mBEEF gives Hg substituting for Ag in Rb2AgFeF6 (Fm-3m) (1 in 4) (remark: not the ground state; doubtful: it includes the strain energy of another functional's geometry) an energy of substitution of 1.04 eV.

r2SCAN gives a S-for-O substitution (SO) in double perovskite Ba2NiOsO6 (on 1 of 24 sublattice sites) an energy of substitution of 3.29 eV.

r2SCAN+SOC gives a Mg-for-Pt substitution (MgPt) in L12 PtCu3 (on 1 of 8 sublattice sites) an energy of substitution of 0.22 eV.

r2SCAN+SOC predicts that a Ta-for-Hf substitution (TaHf) in MgHfZrZn (P4mm) (on 1 of 8 sublattice sites) (remark: doubtful: it includes the strain energy of another functional's geometry) has an energy of substitution of 0.64 eV.

HSE06 predicts that a Cu-for-Au substitution (CuAu) (4-fold site) in La2PdAu3Ge4 (C222) (on 1 of 9 sublattice sites) (remark: doubtful: it includes the strain energy of another functional's geometry) has an energy of substitution of 0.20 eV.

r2SCAN gives a Pb-for-In substitution (PbIn) in Mg5ZnIn2 (C2/m) (on 1 of 8 sublattice sites) an energy of substitution of 0.23 eV.

rev-vdW-DF2 gives a Ta-for-Sn substitution (TaSn) in Ruddlesden–Popper Ba3Sn2O7 (on 1 of 4 sublattice sites) (remark: doubtful: it includes the strain energy of another functional's geometry) an energy of substitution of -3.44 eV.

SevenNet-0 (machine-learned potential) predicts that a Cl-for-B substitution (ClB) in La3Rh9B2Sb (P-3m1) (on 1 of 4 sublattice sites) has an energy of substitution of 3.02 eV.

HSE06 gives a La-for-Ca substitution (LaCa) (6-fold site) in Ca4PdO6 (R-3c) (on 1 of 16 sublattice sites) (remark: doubtful: it includes the strain energy of another functional's geometry) an energy of substitution of -0.01 eV.

PBEsol predicts that a Rh-for-Co substitution (RhCo) in MnCoSn4 (C2/m) (on 1 of 4 sublattice sites) has an energy of substitution of -0.93 eV.

r2SCAN gives a Sc-for-Ca substitution (ScCa) in calcium oxide (on 1 of 16 sublattice sites) (remark: doubtful) an energy of substitution of 0.68 eV.

r2SCAN predicts that a vanadium-for-Sn substitution in NbSnS2Se2 (P-3m1) (on 1 of 4 sublattice sites) (remark: doubtful: it includes the strain energy of another functional's geometry) has an energy of substitution of -1.37 eV.

r2SCAN gives a Ta-for-Nb substitution (TaNb) in TiNbCN (I41md) (on 1 of 8 sublattice sites) an energy of substitution of -0.11 eV.

HSE06 predicts that a Cl-for-O substitution (ClO) in Hf2O (Pnnm) (on 1 of 8 sublattice sites) has an energy of substitution of 4.94 eV.

SCAN+rVV10 gives a Sn-for-P substitution (SnP) in PH4I (P4/nmm) (on 1 of 8 sublattice sites) (remark: doubtful: it includes the strain energy of another functional's geometry) an energy of substitution of 3.49 eV.

optB88-vdW predicts that Hg substituting for Al in Nb2AlC MAX phase (P63/mmc) (1 in 8) (remark: doubtful: it includes the strain energy of another functional's geometry) has an energy of substitution of 0.21 eV.

r2SCAN predicts that a Zr-for-W substitution (ZrW) in zinc tungstate (P2/c) (on 1 of 8 sublattice sites) has an energy of substitution of 1.56 eV.

HSE06 gives a Pb-for-Bi substitution (PbBi) in ScBi2AlO6 (P21/c) (on 1 of 8 sublattice sites) (remark: doubtful: it includes the strain energy of another functional's geometry) an energy of substitution of 1.16 eV.

PBEsol predicts that a Zr-for-Sc substitution (ZrSc) in ScInN2 (Pmc21) (on 1 of 8 sublattice sites) (remark: doubtful) has an energy of substitution of 0.66 eV.

vdW-DF gives a S-for-O substitution (SO) in cubic CuRh2O4 (on 1 of 16 sublattice sites) (remark: doubtful: it includes the strain energy of another functional's geometry) an energy of substitution of 1.27 eV.

HSE06+D3(BJ) gives a P-for-Te substitution (PTe) (site 1 of 2) in Zr3SSe3Te2 (P3m1) (on 1 of 8 sublattice sites) an energy of substitution of 1.22 eV.

PET-MAD-S 1.6 (machine-learned potential) gives a Zn-for-Al substitution (ZnAl) in InGaAl2P4 (I-42m) (on 1 of 16 sublattice sites) an energy of substitution of 0.90 eV.

rVV10 gives a Cl-for-Ga substitution (ClGa) in beta-gallium telluride (on 1 of 16 sublattice sites) an energy of substitution of 0.52 eV.

PET-OMat-S (machine-learned potential) predicts that an In-for-Ge substitution (In_Ge) in V7Ge (Pm-3) (on 1 of 4 sublattice sites) has an energy of substitution of 1.99 eV.